Computed values

Calculations on Au1 Ba1 Pd2(101̄0) surface (space group R3̄m, #166) (8.0 Å thick film) with DFT-LDA yield a density of states within about 0.2 eV of the Fermi level of 0.463 states/eV per atom.
Calculations on Cr3 Si4(110) surface (space group I4/mmm, #139) (6.4 Å thick film) with DFT-LDA yield a density of states within about 0.2 eV of the Fermi level of 0.587 states/eV per atom.
Calculations on Hf1 Rh3 Zr2(010) surface (space group Immm, #71) (8.7 Å thick film) with SCAN+rVV10 yield a density of states within about 0.2 eV of the Fermi level of 0.771 states/eV per atom.
Calculations on Ag1 In1 Sn2(110) surface (space group P4/mmm, #123) (9.3 Å thick film) with hybrid DFT (HSE06) yield a density of states within about 0.2 eV of the Fermi level of 0.382 states/eV per atom.